First-principles data

GaS [P-3c1] was studied in rev-vdW-DF2, where its interlayer slip barrier per unit area equals 0.31 meV/Å^2 and its sliding energy barrier (higher value if there are two interlayer gaps) equals 0.31 meV/Å^2. Within r²SCAN+rVV10, TlPO4 [I41/amd] is found to have a theoretical E_gap of 1.9 eV. Cu3 Ni2 O6 Sb1 [C2/m] was studied in r²SCAN+U, where its site magnetic moment (max.) equals 1.69 μB, its saturation magnetization equals 0.00 T and its min(E_non-FM) − E_FM equals -3 meV per magnetic atom. Within HSE06, Ag3 H8 I3 Si8 [P321] is found to have a theoretical minimum direct energy gap of 2.55 eV. Within r²SCAN, a (101)-oriented surface of Au1 Ca1 [Pnma] is found to have a WF of 2.6 eV. Within r²SCAN, LiCuGa2O4 [P-3m1] is found to have a shear modulus G of 72 GPa and a Young modulus of 187 GPa. In3 O8 P2 [I-43d] was studied in r²SCAN, where its theoretical minimum direct energy gap equals 3.76 eV. CuMg2InS4 [I-42m] was studied in r²SCAN, where its bulk elastic modulus equals 66 GPa. Within r²SCAN, O1 Sc2 Se2 [C2/m] is found to have a magnetic moment per atom of 0.0 μB/atom. Within r²SCAN, the (12-32) surface of Nb7C6 [R-3] is found to have a WF of 3.6 eV. Within r²SCAN+U, Hf2 O14 Ta1 V3 [R-3] is found to have a theoretical minimum direct energy gap of 3.06 eV. Within r²SCAN+rVV10, Ba1 Cl1 In1 [R-3m] is found to have a magnetic moment per atom of 0.0 μB/atom. A (111)-oriented surface of L21 ScCo2Ge was studied in r²SCAN, where its surface energy per unit area equals 2.3 J/m^2. Within r²SCAN, Al5 Ga2 Li4 Ru6 [I4/mmm] is found to have a crystallographic density D_x of 6.03 g/cc, a signed distance to the hull of all other phases (positive above) of 31 meV per atom, a cohesive energy per atom of 4.49 eV atom⁻¹ and a Fermi-level density of states of 0.65 per eV per atom. A (001)-oriented surface of Ba2 Bi4 Li4 Sr1 [Immm] was studied in r²SCAN+rVV10, where its surface energy per unit area equals 0.7 J/m^2. Within r²SCAN, Mo2 O11 V2 [C2/m] is found to have a formation energy from the elements of -2.2 eV atom⁻¹. Within r²SCAN, a (001)-oriented surface of Cu16 Mg7 Pd1 S8 Se24 Si8 [Cm] is found to have a surface energy per unit area of 0.5 J/m^2. Within r²SCAN, V1 Zn4 Zr1 [F-43m] is found to have a crystallographic density D_x of 7.30 g/cc, a signed distance to the hull of all other phases (positive above) of -12 meV per atom, a cohesive energy per atom of 2.97 eV atom⁻¹ and a Fermi-level density of states of 0.36 per eV per atom. A (11-2)-oriented surface of Fe3 Ga1 Mn1 [P21/m] was studied in r²SCAN, where its surface energy per unit area equals 2.0 J/m^2. Within HSE06, As4 Be1 Si2 Zn1 [C2] is found to have a magnetic moment per atom of 0.0 μB/atom. Within r²SCAN, Fe1 Si1 Y1 [P4/nmm] (elements: metals) is found to have a lowest formation energy of an A_B + B_A antisite defect pair of 1.75 eV. Within r²SCAN+rVV10, As2 Ca5 Se6 Sr2 Zn2 [P-3m1] is found to have a crystallographic density D_x of 4.38 g/cc, a signed distance to the hull of all other phases (positive above) of 11 meV per atom and a cohesive energy per atom of 4.28 eV atom⁻¹. Within r²SCAN+rVV10, RbNa2Th6Mg8P8N6H [I4/mmm] is found to have a formation energy from the elements of -1.3 eV atom⁻¹. Within r²SCAN, Be1 N2 Zr1 [P3m1] is found to have a crystallographic density D_x of 5.00 g/cc and a cohesive energy per atom of 6.14 eV atom⁻¹.